Calculated properties

B3PW91 gives CaN6 in Fddd ((100) in-plane biaxial strain of -1.2%) a calculated smallest direct gap of 5.068 eV.

HSE gives CdMgS2 in P4/mmm (at a pressure of 3 GPa) a calculated smallest direct gap of 2.630 eV.

HLE17 predicts that C6FI2N3O6 in C2 (at a pressure of 2 GPa) has a calculated smallest direct gap of 1.921 eV.

r2SCANh predicts that NaCu2VS4 in P-42m (+2.4% uniaxial strain along [110]) has a calculated smallest direct gap of 2.001 eV.

r²SCAN gives TaHfScO6 in P-31c ((0001) in-plane biaxial strain of -2.25%) a calculated smallest direct gap of 4.305 eV.

HSE predicts that TiZnF6 in Fm-3m (at a pressure of 4 GPa) has a calculated smallest direct gap of 6.686 eV.

MS2 predicts that AlSrGeH in P3m1 ((10-10) in-plane biaxial strain of +2%) has a calculated smallest direct gap of 1.290 eV.

GW (G₀W₀@r2SCAN) gives Ga5N3O3 in Pmm2 a calculated smallest direct gap of 3.489 eV.